Calculated properties

compound & space group & theory & CBM effective mass [mₑ] \\
\hline
Mg2NCl & R-3m & r2SCAN+rVV10 & 0.27 \\
hexagonal LiBa$_2$CuAs$_2$ & P$\bar{6}$m2 & r2SCAN+rVV10 & 1.51 \\
hexagonal HgW$_2$S$_4$ & P$\bar{6}$m2 & r2SCAN+rVV10 & 0.65 \\
BaCuSbSe3 & P21/m & r²SCAN & 0.30 \\
orthorhombic SiS$_2$ & Ibam & r2SCAN+rVV10 & 0.91 \\
orthorhombic TlAgSe & Pnma & r²SCAN & 0.27 \\
NaBeP & P4/nmm & r²SCAN & 0.47 \\
monoclinic Li$_4$AgCl$_5$ & C2/m & r2SCAN+rVV10 & 0.60 \\
tetragonal LiHg$_2$GaSe$_4$ & I$\bar{4}$ & r2SCAN+rVV10 & 0.13 \\
monoclinic Li$_{10}$PbSi$_2$O$_{10}$ & C2/m & r²SCAN & 1.40 \\
orthorhombic Sr$_2$OI$_2$ & Ibam & r2SCAN+rVV10 & 0.50 \\
HfNI & R-3m & r²SCAN & 0.93 \\